At the r2SCAN level, Ba4SrV5O14 (space group P-3m1) shows a net magnetization of 0.21 μ_B/atom.

According to r2SCAN+rVV10, Sr3ZnFe2O6 (space group P4/mmm) has a net magnetization of 0.62 μ_B/atom.

According to LDA, Fe2RhPd3Ni2 (space group Pmmm) has a net magnetization of 1.11 μ_B/atom.

According to revTPSS, Mn2SnSi (space group P-6m2) has a net magnetization of 1.00 μ_B/atom.

According to LDA, Na2MnO3 (space group C2/m) (remark: not the ground state) has a net magnetization of 0.50 μ_B/atom.

Experiment gives Fe (Im-3m) a saturation moment per atom of 2.22 μB (ground state). At the PBEsol level, α-Fe (b.c.c. input cell) shows a net magnetization of 2.11 μ_B/atom.

According to PBEsol, WNb2VO8 (space group Pm) (+3% uniaxial strain along [100]) (remark: doubtful) has a net magnetization of 0.14 μ_B/atom.

At the LDA level, NbWCo6 (space group P-6m2) (in the ferromagnetic phase) (remark: doubtful: the smearing may have much effect on the result) shows a net magnetization of 0.00 μ_B/atom.

At the rVV10 level, Hf3VS8 (space group P-3m1) ((0001) biaxial strain, ε = +2%) shows a net magnetization of 0.08 μ_B/atom.

According to HSE06, Na2Cu2TeO6 (space group C2/m) (+1.5% uniaxial deformation along [001]) has a net magnetization of 0.00 μ_B/atom.

At the PBE+U level, Cd2Mn2Nb2O9 (space group P-3c1) shows a net magnetization of 0.00 μ_B/atom.

At the PBEsol level, CoNi2Cu2 (space group R-3m) shows a net magnetization of 0.51 μ_B/atom.

In experiments on BiFeO3 (perovskite), the saturation moment per atom is 0.01 μB (in a saturating field, 5 K, weak ferromagnetism of canted antiferromagnet, epitaxial film, SQUID magnetometry). According to PBE, beta-BiFeO3 (space group Pnma) has a net magnetization of 0.76 μ_B/atom.

According to PBEsol, a sheet of PbCrTe3 has a net magnetization of 0.56 μ_B/atom.

At the PBEsol level, MoReS4 (space group P-6m2) (same cell size and shape as MoReSe4) shows a net magnetization of 0.06 μ_B/atom.

According to PBEsol, Na2CuF4 (space group P21/c) ((100) biaxial strain, ε = +1.5%) has a net magnetization of 0.14 μ_B/atom.

At the PBEsol level, Ir2Co5Ni (space group C2/m) (+0.8% uniaxial deformation along [100]) shows a net magnetization of 1.11 μ_B/atom.

At the PBE+U level, Co3Sb4O6F6 (space group I-43m) shows a net magnetization of 0.16 μ_B/atom.

According to rSCAN, FeCoPd2 (space group Cmmm) has a net magnetization of 1.48 μ_B/atom.

At the PBEsol level, ScBi2FeO6 (space group C2/m) shows a net magnetization of 0.28 μ_B/atom.

At the WC level, IrCo3 (space group P-6m2) (-1% biaxial strain in the (0001) plane) shows a net magnetization of 1.20 μ_B/atom.

According to LDA, CrMnP2 (space group P-3m1) has a net magnetization of 0.30 μ_B/atom.

According to PBEsol, YMn3Nb3Ge6 (space group P6mm) ((0001)-plane biaxial strain: +1.6%, cell clamped out of plane) has a net magnetization of 0.46 μ_B/atom.

According to r2SCAN+rVV10, Cr2ZrCN2 (space group I4mm) ((001)-plane biaxial strain: -3.6%, cell clamped out of plane) has a net magnetization of 0.84 μ_B/atom.